Calculated properties

We ran r2SCAN meta-GGA on tetragonal PtCo$_{2}$Fe [I-4m2, tetragonal] and found that its states at the Fermi level per eV per atom of its element (Fe 3d) is 0.40, its states at the Fermi level per eV per atom of its element (Co 3d) is 0.86 and its states at the Fermi level per eV per atom of its element (Pt 5d) is 0.27.
When tetragonal Pd$_{9}$Y$_{2}$La [P4/mmm, tetragonal] is calculated with r2SCAN meta-GGA, the states at the Fermi level per eV per atom of its element (La 5d) is 0.39, the states at the Fermi level per eV per atom of its element (La 4f) is 0.029, the states at the Fermi level per eV per atom of its element (Y 4d) is 0.31 and the states at the Fermi level per eV per atom of its element (Pd 4d) is 0.077.